Computed values

zinc-blende CuF was studied in DFT (PBEsol), where its magnetic moment equals 0.00 μB per atom.
Within revTPSS, diopside (MgCaSi2O6) (C2/c, no. 15) is found to have an isotropic shear modulus of 68.9 GPa, an isotropic Young's modulus of 171 GPa, an isotropic Poisson's ratio of 0.238, an elastic constant C11 of 203 GPa, an elastic constant C12 of 71.4 GPa and an elastic constant C13 of 56.9 GPa. As measured, it has a shear modulus of 67 GPa (pyroxene, 300 K), a Young's modulus of 165 GPa (diopside, polycrystal, quasi-isotropic average) and a Poisson's ratio of 0.26 (diopside, isotropic mean value for mineral).